DFT results

We ran HSE on AlGa3PAs3 (space group #156) (-1% (10-10) biaxial strain) and found that its computed E_gap is 1.63 eV.